Simulation summary

| Crystal | System | Method | Remark | Result |
|---|---|---|---|---|
| cyclic C(C(CH)(CH3))CHCHC(CH3)(O)CHCH adsorbed on Ru(10-11) | - | rev-vdW-DF2 | this method missed its lab check | formation energy (against CH4(g), H2O(g) and H2(g)) 7.02 eV |
| CH2NHC adsorbed on Ir(111) | - | RPBE//rev-vdW-DF2 | the same calculation in rev-vdW-DF2 missed its lab check | formation energy (against CH4(g), NH3(g) and H2(g)) 3.29 eV |
| chain-C6 adsorbed on Mo(321) | chain-C6: a chain of bare carbon atoms | RPBE//rev-vdW-DF2 | the same calculation in rev-vdW-DF2 missed its lab check | formation energy (against CH4(g) and H2(g)) 8.71 eV |
| SiClCH3 adsorbed on Si-terminated tetragonal WSi2(112) | - | RPBE//rev-vdW-DF2 | the same calculation in rev-vdW-DF2 missed its lab check | formation energy (against CH4(g), SiH4(g), HCl(g) and H2(g)) -0.58 eV |